Computed values

Compound  Space group  Theory  Mean distance from the Pd site to its 4 nearest neighbours [Å]
Pd2GaS3  Cm  r2SCAN  2.420
PdNiZr4Ge2Si2  No. 8  r2SCAN  2.450